At the r²SCAN level, cubic ZrCo2Ga [Fm-3m] (constrained to the ZrPd2Ga lattice) shows a net magnetic moment of 0.54 μB/atom. At the DFT-LDA level, trigonal V2Pt2Se5Te3 [P3m1] shows a net magnetic moment of 0.21 μB/atom. At the rMS-RPBEl level, orthorhombic CeGa [Cmcm] shows a net magnetic moment of 0.55 μB/atom. At the HSE level, HfVS2Se2 [P-3m1] shows a net magnetic moment of 0.17 μB/atom. According to GGA-PBEsol, monoclinic Fe2PtPd4Ni5 [Pm] has a net magnetic moment of 0.90 μB/atom. At the r²SCAN level, orthorhombic Fe8Co3Pt2Ni3 [Amm2] ((100)-plane biaxial strain: +0.8%) shows a net magnetic moment of 1.93 μB/atom. According to HSE, SrMnGe [P4/nmm] has a net magnetic moment of 1.28 μB/atom. According to rev-vdW-DF2, trigonal Ta2VSnSe8 [P3m1] (-3% strain along the [11-20] axis, no transverse cell relaxation) has a net magnetic moment of 0.09 μB/atom. According to HSE, BaV2HfO6 [P4/mmm] has a net magnetic moment of 0.40 μB/atom. At the DFT-LDA level, Ir8Fe [I4/mmm] shows a net magnetic moment of 0.16 μB/atom. According to DFT-LDA, MoMnIrGe [F-43m] (-1% uniaxial strain along [001]) has a net magnetic moment of 0.53 μB/atom. At the r²SCAN level, LuMn6Se8 [Fm-3m] (+2% uniaxial strain along [111], other dimensions held) (remark: not the ground state) shows a net magnetic moment of 1.93 μB/atom.